DFT results

Task: estimate the DFT-HSE06 result for A15 GaV3 (-1.5% biaxial strain parallel to (001)).
Answer: lowest Γ-point phonon frequency excluding acoustic modes (imaginary reported as negative) 54.57 1/cm

Task: estimate the vdW-DF3-opt2 result for trigonal CsKNaSb (space group P-3m1).
Answer: lowest Γ-point phonon frequency excluding acoustic modes (imaginary reported as negative) 36.18 1/cm